With a learned potential, quasi-harmonic to first order, on a structure that the potential relaxed and DFT didn't, we obtain for LaCo5P3 [Cmcm, no. 63] a thermal expansion coefficient along the c axis at 300 K from a machine-learned potential of 7.4 ppm/K.